CuCd(AsO4)(OH) [Pnma]
functional: r2SCAN+U
mean spins with what they induce (Cu): 1 μB

Fe₄Sb₁₂Te [Im3̄]
functional: r2SCAN
nearest neighbours (Fe–Sb): 2.61 Å
nearest neighbours (Sb–Te): 3.46 Å

Cs₂YCd₃F₁₂ [R3̄m]
functional: r2SCAN
colour CIELAB (L*): 18
colour CIELAB (a*): 9
colour CIELAB (b*): 6
colour CIELAB (C*): 11

Ti₂MnPtC [P4/mmm]
functional: r2SCAN
volume: 13.5 Å³ per atom

Na2PmBiS4 [P2/m]
functional: r2SCAN
energy of formation: -1.49 eV per atom

TlAlV2O8 [C2/m]
functional: HSE06
computed band gap: 3.53 eV

Sr3In [P4/mmm]
functional: r2SCAN
energy of formation: -0.28 eV per atom

In₂SnSe₄ [P4̄2m]
functional: r2SCAN+rVV10
distance to the next valence band: 1.43 eV

CaRhZnSi2 [I-4m2]
functional: r2SCAN
highest NQR line (Zn): 0.299 MHz
field gradient Vzz (Si): -1.35 ×10²¹ V/m²
field gradient's asymmetry (Si): 0.22

SrZrIr₂Al [I4̄m2]
functional: r2SCAN
mean Bader charge (Sr): 1.36 e
mean Bader charge (Zr): 1.53 e
mean Bader charge (Ir): -2.29 e
mean Bader charge (Al): 1.68 e

Dy₂Rh₃Si₅ [Ibam]
functional: r2SCAN
volume: 16.2 Å³ per atom

HfCrMn [Imma]
functional: r2SCAN
shear modulus: 80.3 GPa
Young's modulus: 188 GPa
Poisson ratio: 0.17
density: 9.96 g/cm³
hydrostatic bulk modulus: 95.1 GPa
universal anisotropy index: 0.26

tetragonal potassium chromium trifluoride
functional: r2SCAN+U
hole mass (in the ab plane): 4.1 m_e
hole mass (along c): 20 m_e

KMgScCl₆ [P3̄1c]
functional: r2SCAN + spin-orbit coupling
valence spin splitting: 0.00 meV
valence spin splitting coefficient α: 0.00 eV Å
conduction spin splitting: 0.00 meV
conduction spin splitting coefficient α: 0.00 eV Å

MgNi₅P [P4/mmm]
functional: r2SCAN
mean Bader charge (Mg): 1.59 e
mean Bader charge (Ni): -0.25 e
mean Bader charge (P): -0.32 e

Sr₆SbAs₂P [P2₁/c]
functional: r2SCAN+rVV10
electron density of states mass: 0.22 m_e
effective density of conduction states at 300 K: 2.5e+18 per cm³
distance to the next conduction band: 0.38 eV
hole mass: 2.9 m_e
hole density of states mass: 4.9 m_e
effective density of valence states at 300 K: 2.7e+20 per cm³

K₂CdGeTe₄ [I4̄2m]
functional: r2SCAN+rVV10
energy above hull: 0.0 meV/atom
cohesive energy: 2.88 eV/atom
density: 4.91 g/cm³
formation energy with spin-orbit coupling: -0.723 eV/atom

RbSrNbSe₄ [P2₁/m]
functional: HSE06
computed least direct gap: 2.43 eV
computed band gap with spin-orbit coupling: 2.39 eV

Nb₄SnC₂P [P6̄m2]
functional: r2SCAN
mean interband ε2 from 800 to 2500 nm: 37

TiRh4Al5 [P4/mmm]
functional: r2SCAN
nearest neighbours (Rh–Al): 2.56 Å
nearest neighbours (Ti–Al): 2.82 Å

C₁₃H₁₃NO₂S [P2₁]
functional: r2SCAN+rVV10
hole mass (along b): 6.7 m_e
hole mass (at 3° from a): 6.8 m_e

TlAg₃MnSe₄ [P4̄3m]
functional: r2SCAN+rVV10
site moments (Tl): -0.06 μB
site moments (Ag): -0.06 μB
site moments (Mn): 3.63 μB
site moments (Se): -0.12 μB

AlBC [P6̄m2]
functional: r2SCAN
reflectance (450 nm): 58 %
reflectance (550 nm): 53 %
reflectance (633 nm): 53 %
reflectance (650 nm): 53 %

Tl₃Cu₂Br₂Cl₅ [I4/mmm]
functional: r2SCAN+U+rVV10
band centre from the Fermi level (filled shells, Br 4p): -1.86 eV
electrons per atom (filled shells, Cl 3p): 5.5
band centre from the Fermi level (filled shells, Cl 3p): -2.55 eV